Computed values

Formula & Symmetry & System & Functional & Remark & Result \\
\hline
aqueous oxidation of the Si-H bond of Si(SiH3)3-H (a cluster model of silicon) by H2O2 with F⁻ & - & 3 further explicit waters, etchant at 1 mol/L, its parts already together, multistep oxidation & ωB97M-V/C-PCM//B3LYP-D4 & this method missed its lab check & Gibbs energy of the reactant complex relative to the separated reactants (25 °C) 28.6 kJ/mol; Gibbs energy of the first transition state relative to the separated reactants (Si-F forms, 25 °C) 68.7 kJ/mol; Gibbs energy of the intermediate relative to the separated reactants (adduct, 25 °C) 50.3 kJ/mol; Gibbs energy of the second transition state relative to the separated reactants (H-O forms, Si-H breaks, O-O breaks and H transfer, 25 °C) 129.4 kJ/mol; Gibbs energy of the product complex relative to the separated reactants (25 °C) -374.0 kJ/mol \\
gaseous CuCp(N2) & - & name: (cyclopentadienyl)(dinitrogen)copper & ωB97X-D3(BJ) & - & Hirshfeld charge on the Cu atom 0.39 e; Hirshfeld charge on the cyclopentadienyl ligand -0.39 e; Hirshfeld charge on the dinitrogen ligand 0.00 e \\
free-standing (110) slab of tetragonal (P42/nmc) Hf0.5Zr0.5O2 with 2 cation layers & - & indexed on a 3.6 × 3.6 × 5.2 Å cell, Hf and Zr in alternate planes, with 2 × (O replaced by 2 F) on each face per 26 Å² cell & one-shot HSE06 on r2SCAN+rVV10 orbitals and geometries & not checked against measurements; the film left that phase as it relaxed, and what it became depends on the search; the bare film was held to its symmetry & energy change from the bare film (per O replaced by 2 F, taking up HF and giving off H2O, negative if favorable) -3.639 eV \\
Y-doped ferroelectric orthorhombic HfO2 (Pca2_1, 12.5% of cation sites) with charge-compensating vacancies on 3.12% of the O sites and the dopants successively filling adjacent cation planes perpendicular to the a axis & - & stress-free, Hf28Y4O62 cell, single domain, axis 1 the long one and 3 along the polarization as counted from fluorite & PBEsol & not checked against measurements & elastic constant C44 72 GPa; elastic constant C55 69 GPa; elastic constant C66 98 GPa \\
zincblende BP & F-43m, no. 216 & substitutional Hf on the B site (HfB), charge +1, Hf relaxed off the site & r²SCAN & - & displacement of Hf from the lattice site 0.88 Å \\
4H-SiC & P63mc & Cl on C's site next to interstitial H, 4H polytype, charge +2, Cs symmetry & PBEsol at r2SCAN's lattice & the structure may be metastable in r2SCAN & bond length H-Si (at the defect) 1.498 Å \\
α-cristobalite SiO2(101) with 4.9 single silanols per nm² & - & reaction O-SiCl3* + NH3 → O-SiCl2(NH2)* + HCl (co-reactant's ligand exchange; following O-H* + SiCl4 → O-SiCl3* + HCl; the grafted Si is bonded to one O of the surface), 1.63 nm² cell & transition-state theory on ωB97M-V//r2SCAN+rVV10 with a CCSD(T) cluster correction & r2SCAN+rVV10 missed its lab check on barriers; the products lie above the transition state & log10 of the rate constant of crossing the barrier in s⁻¹ (from the adsorbed state, 300 °C) 8.3; log10 of the rate constant of crossing the barrier in s⁻¹ (from the adsorbed state, 400 °C) 9.0 \\
cubic Y2O3 & - & O self-interstitial neighboring an O self-interstitial (O_i–O_i), in its lowest form at each charge & HSE06 & the supercell may bias an open shell's anisotropy; not checked against measurements & change in formation energy at a hydrostatic volume change of -1.5% (charge +1, Fermi level at the valence band top) 246 meV; change in formation energy at a hydrostatic volume change of +1.5% (charge +1, Fermi level at the valence band top) -241 meV; change in formation energy at -2% biaxial strain in the (001) plane in the most favourable orientation (charge +1, Fermi level at the valence band top) 286 meV; change in formation energy at +2% biaxial strain in the (001) plane in the most favourable orientation (charge +1, Fermi level at the valence band top) -364 meV; change in formation energy at -1% strain under uniaxial stress along [110] in the most favourable orientation (charge +1, Fermi level at the valence band top) 15 meV; change in formation energy at +1% strain under uniaxial stress along [110] in the most favourable orientation (charge +1, Fermi level at the valence band top) -137 meV \\
Al0.67Sc0.33N (wurtzite), B content 16.7% of cation sites & - & (0001) film at 0% biaxial strain, one quasi-random Al24Sc16B8N48 cell & r2SCAN+rVV10 & not checked against measurements & longitudinal sound speed along c at open circuit 8.56 km/s \\
Ir(111) slab, initially bare, with I surface coverage of 7.9 atoms per square nanometre & - & removal of one surface atom as IrI3(g), 0.76 nm² cell & RPBE//r2SCAN+rVV10 & not checked against measurements; an upper bound & removal energy (at the easiest site found, with any ligands taken from the surface) 2.27 eV \\
rock salt Ga0.75Sc0.25N with Al on 8.33% of the cation sites & - & stress-free, one quasi-random Ga32Sc12Al4N48 cell & r2SCAN+rVV10 & - & lattice constant a 4.276 Å \\
short-circuited Al(111)/wurtzite Al0.67Sc0.33N(0001)/Al(111) capacitor & - & 8 cation planes thick, ordered alloy with zigzag chains of the rarer cation, fcc Al strained to fit the film, abrupt single-domain model, with 1 N removed and 1 O added for each outermost cation at its top interface, polarized away from the top interface & TASK on r2SCAN+rVV10 geometries & the same calculation in HSE06 missed its lab check & electron barrier (interface that the polarization points away from) 0.98 eV; electron barrier (interface that the polarization points toward) 1.56 eV; hole barrier (interface that the polarization points away from) 3.07 eV; hole barrier (interface that the polarization points toward) 2.49 eV \\
amorphous Ga-Zn mixed oxide with a molar Ga-to-Zn ratio of 1:5 & - & O atom (bonded to 4 Zn; to 5 Zn without the defect; 2.97 Å from the defect) at an O vacancy (charge 0; the missing O was bonded to 4 Zn; nearest metals Zn at 1.5 Å, Zn at 1.7 Å, Zn at 2.0 Å, Zn at 2.1 Å and Zn at 2.8 Å) & HSE06 on r2SCAN geometries & such values missed their lab check; a learned potential made the glass & quadrupole coupling C_Q of ¹⁷O -2.49 MHz \\
clean RuAl(110) surface & - & surface Al atom (bonded to 6 Ru and 3 Al, and to C and Co of the adsorbate; 0.1 Å below the adsorbate-free surface's top heavy atom) beside intact adsorbed dicobalt hexacarbonyl tert-butylacetylene, coverage 1.00 per nm² & r2SCAN ΔSCF on r2SCAN+rVV10 geometries & its lab check passed, but had no case like this; at best metastable, as a reacted form is lower & core-level Al 2p3/2 binding-energy shift (relative to the substrate's own line) 0.39 eV; initial-state part of the Al 2p3/2 shift (relative to the substrate's own line) 0.47 eV; final-state (screening) part of the Al 2p3/2 shift (relative to the substrate's own line) -0.08 eV \\
NO* → N* + O* on Si-terminated NbSi2(10-12) & - & - & harmonic transition-state theory on rev-vdW-DF2 & this method missed its lab check on barriers; the surface itself rearranges & log10 of the forward rate constant in s⁻¹ (200 °C) 9.4; log10 of the forward rate constant in s⁻¹ (300 °C) 10.1; log10 of the forward rate constant in s⁻¹ (400 °C) 10.6; log10 of the backward rate constant in s⁻¹ (300 °C, per site at unit coverages) -18.0 \\
Sc_Ga–O_N complex at the 180° domain wall lying in the (10-10) plane of wurtzite GaN & - & the zigzag inversion boundary IDB*, charge +1, defect at (0.333, 0.667, 0) and (0.333, 0.667, -0.5) of the non-polar parent's cell, one defect per 99 Å² of wall & r2SCAN+rVV10 & - & shortest bond of Sc (at its best place at the wall) 2.03 Å; Bader charge of Sc (at its best place at the wall) 1.92 e; shortest bond of O (at its best place at the wall) 2.01 Å; Bader charge of O (at its best place at the wall) -1.37 e; shortest bond of Sc (in its preferred domain) 2.03 Å; Bader charge of Sc (in its preferred domain) 1.92 e \\
a free-standing (001) film of 6 cation layers cut from anatase (I41/amd) TiO2 & - & 2×2 cell, with 1 NH3 taken up on each face per 57 Å² cell & r2SCAN+rVV10 & not checked against measurements & surface energy (mean of both faces, relative to the crystal and free NH3 at 0 K) 1.03 J/m² \\
the reaction RhCp(CO)* → Rh(CO)* + (Cp)* on Al/Rh-terminated RhAl(110) & - & - & RPBE//rev-vdW-DF2 & - & activation barrier from the adsorbed reactant 1.07 eV \\
bixbyite In2O3 & Ia-3, no. 206 & substitutional Al on the In site neighboring substitutional N on the O site (AlIn–NO), in its lowest form at each charge & HSE06 & not checked against measurements & relaxation volume (charge 0) -9.4 Å³ \\
amorphous mixed oxide of indium, gallium and zinc in the atomic proportions 2:1:3 & - & In atom (neighbours O at 2.07, 2.08, 2.15, 2.18 and 2.25 Å; nearest metal Zn at 2.97 Å; 4.83 Å from the defect) at an O vacancy (charge +1; the missing O was bonded to 1 In and 2 Zn; nearest metals Zn at 1.6 Å, In at 2.0 Å, Zn at 2.5 Å, Zn at 3.3 Å and Zn at 3.4 Å) & LAK on r2SCAN geometries & not checked against measurements; a learned potential made the glass; the structure isn't a minimum in HSE06; it may ionize in a larger cell; the isotropic part lacks core polarization; this form is never the stable one in HSE06 & isotropic ¹¹⁵In hyperfine coupling 70.9 MHz; principal ¹¹⁵In hyperfine value (smallest in size) 69.6 MHz; principal ¹¹⁵In hyperfine value (middle in size) 69.7 MHz; principal ¹¹⁵In hyperfine value (largest in size) 73.4 MHz \\
N-vacancy defect near the interface of pseudomorphically strained Al0.5Ga0.5N on GaN(0001) & - & 1.0 Å into the Al0.5Ga0.5N from interface 1, the Ga face, (0001), of GaN against Al0.5Ga0.5N, at a site bonded to 1 Al + 3 Ga & HSE06 & one site in one model; one charge is only metastable; this method missed its lab check & vertical level above valence band of GaN (charge 0 to -1) 4.00 eV; relaxation energy after the vertical transition (charge 0 to -1) 0.70 eV; vertical level above valence band of GaN (charge -1 to 0) 2.54 eV; relaxation energy after the vertical transition (charge -1 to 0) 0.76 eV; mass-weighted displacement ΔQ between the charge states (0/-1) 2.7 amu^½ Å \\
gas-phase reaction HfCp(NMe2)3 + NH3 → Hf(NH2)(NMe2)3 + CpH & - & - & ωB97M-V//PBE0-D3(BJ) & not checked against measurements & reaction enthalpy at 298 K 86.8 kJ/mol; Gibbs energy of reaction at 298 K and 1 bar 70 kJ/mol; Gibbs energy of reaction at 500 K and 1 bar 59 kJ/mol; Gibbs energy of reaction at 700 K and 1 bar 48 kJ/mol \\
In2O3 (Ia-3) with H on 4.17% of the O sites (1.9×10²¹ cm⁻³) & - & periodic array of neutral dopants, at the undoped r2SCAN lattice, no spin-orbit coupling & HSE06 on r2SCAN geometries & this method missed its lab check & optical effective mass of the electrons 0.511 m_e; unscreened plasma energy 2.27 eV \\
an isolated pair of neutral C and Nb atoms & - & lowest electronic state found, relative to the separate atoms & scalar-relativistic MP2 & not checked against measurements & interaction energy (0.9 Å apart) 59.77 eV; interaction energy (1 Å apart) 32.52 eV; interaction energy (1.1 Å apart) 15.96 eV; interaction energy (1.2 Å apart) 6.164 eV; interaction energy (1.3 Å apart) 0.337 eV; interaction energy (1.4 Å apart) -3.088 eV \\